Computed values

PBEsol run on HfGa2-type TiAl2 finished: formation energy = -0.44 eV per atom
HSE12s run on VCrB4 (Pmma), on the lattice of VWB4 finished: density of states within about 0.4 eV of the Fermi level = 0.189 states/eV per atom, spin polarisation near the Fermi level = 31.24 %, largest spin moment on one atom = 2.791 μB
PBEsol run on B2 NpTe finished: elastic Debye temperature = 217.0 K
HSE06 run on CrO2 (R3m) finished: computed smallest direct gap = 1.899 eV
r²SCAN+D3(BJ)-ATM run on Sr5Ag (P4/mmm) finished: volume = 45.6 Å³ per atom
r2SCAN run on AcCd2BiO6 (R3), -3.6% biaxial strain in the (0001) plane finished: energy relative to the unstrained cell = 27.68 meV/atom, mean in-plane stress, positive in tension = -7.944 GPa
r2SCAN run on BaIrRhO6 (P312), at 2 GPa finished: change in volume = -2.322 %
PBEsol run on Co4Au5In (P4/mmm) finished: computed band gap = 0.00 eV
PBEsol run on Fe2NiSn (P4/mmm) finished: formation energy = -0.01 eV per atom
r²SCAN+SOC run on NiAs-type TiSe finished: density of states within about 0.2 eV of the Fermi level = 0.619 states/eV per atom, mean Fermi velocity = 2.364 10⁵ m/s
PBEsol run on CsTlCu2Br4 (I222), on the lattice of CsTlCu2Cl4 finished: hole mass (harmonic mean over directions) = 2.083 m_e
MACE-MPA-0 (machine-learned potential) run on VPtS4 (P-3m1) (remark: doubtful: it includes the strain energy of another functional's geometry) finished: formation energy = -0.53 eV per atom
r2SCAN run on CaBiAsO6 (P312) finished: formation energy = -1.71 eV per atom
r2SCAN run on Sb4MnSe8 (R-3m), on the lattice of Ti4MnSe8 finished: magnetic moment = 0.34 μB per atom
PET-OMat-S (machine-learned potential) run on AlGa4NP4 (R3m), -4.5% biaxial strain in the (0001) plane, other dimensions held finished: energy relative to the unstrained cell = 53.72 meV/atom, mean in-plane stress, positive in tension = -11.18 GPa
WC run on SrLi2SiTe4 (I222) finished: formation energy = -0.87 eV per atom
r2SCAN run on Zr4RhFe (I422) finished: volume = 19.4 Å³ per atom
PBEsol+U run on NiO (R-3m), +1.5% uniaxial strain along [1-100] (remark: doubtful) finished: electron effective mass = 1.12 electron masses
r²SCAN+D3(BJ) run on C4H16Cl6N2Pt (Immm) (remark: doubtful) finished: hole mass (harmonic mean over directions) = 4.671 m_e
PET-OMAD-S (machine-learned potential) run on LaTa2Ge2 (I4/mmm), +0.75% biaxial strain in the (100) plane finished: volume = 20.3 Å³ per atom
PBEsol run on L12 CoPt3, +0.75% uniaxial strain along [110] (remark: doubtful) finished: density of states within about 0.2 eV of the Fermi level = 1.377 states/eV per atom, mean Fermi velocity = 3.338 10⁵ m/s, spin polarisation near the Fermi level = -40.10 %, energy relative to the unstrained cell = 0.739 meV/atom
SevenNet-l3i5 (machine-learned potential) run on PtCo2PdNi4 (P-4m2) finished: elastic constant C44 = 99.50 GPa, Poisson's ratio (Hill average) = 0.331, longitudinal speed of sound in a polycrystal = 5.257 km/s, transverse speed of sound in a polycrystal = 2.644 km/s, elastic Debye temperature = 384.5 K
PBEsol run on Cs2KRbSe6 (Cm) finished: computed band gap = 0.73 eV
r2SCAN run on NiSe (Cmcm) finished: bulk modulus = 125 GPa
HISS run on FeGe2 (I4/mcm) finished: density of states within about 0.2 eV of the Fermi level = 0.198 states/eV per atom, spin polarisation near the Fermi level = 35.85 %, largest spin moment on one atom = 2.536 μB; vs experiment: ordered moment 1 μB (for Fe, 4.2 K, approximate)
HSE03 run on PbGe2Cl6 (C2/m) finished: computed smallest direct gap = 3.578 eV
MACE-MPA-0 (machine-learned potential) run on ScCoBC (Pmc21) finished: elastic Debye temperature = 634.1 K
PBEsol run on Mn5Rh (P4/mmm) finished: density of states within about 0.2 eV of the Fermi level = 1.329 states/eV per atom, spin polarisation near the Fermi level = 74.79 %, shear modulus (Hill average) = 74.69 GPa, Young's modulus (Hill average) = 198.2 GPa, elastic constant C11 = 230.9 GPa, elastic constant C12 = 183.0 GPa
PET-MAD-S 1.6 (machine-learned potential) run on ordered Mo0.5W0.5O3 (P4mm), -1% biaxial strain in the (001) plane finished: lowest optical phonon at the zone centre (negative if imaginary) = -127.6 cm⁻¹
DD-r²SCANH run on Si2H7NS (Cc), +1.5% biaxial strain in the (001) plane finished: computed band gap = 5.26 eV
PET-MAD-S 1.6 (machine-learned potential) run on Mg2PbHg4Te7 (R3m) (remark: without LO-TO splitting) finished: highest zone-center phonon = 256 cm⁻¹
r2SCAN run on Hg4ZnSe2Te3 (R3m), +3% shear strain between [0001] and [1-100] finished: energy relative to the unstrained cell = 1.155 meV/atom, shear stress = 0.392 GPa